First-principles data

SnPb₂Se₃ (No. 164), (11-20) face, film thickness 4.3 Å by r2SCAN+rVV10 => ionization energy 4.77 eV
Hg2As3I (C2/c) by DFT-PBE => shortest distance between two atoms 2.467 Å
Al₁₈AuPd₁₁ (No. 157) by MS2 => density of states within about 0.4 eV of the Fermi level 0.231 states/eV per atom
nickel monosilicide (NiSi), slab cut parallel to the (001) plane, thickness ~8 Å, Al replacing the outermost Si atoms by DFT-PBE => mean distance to the nearest neighbour 2.283 Å, height between the outermost atoms 7.234 Å, distance from a replaced site to the nearest atom of the rest of the film 2.338 Å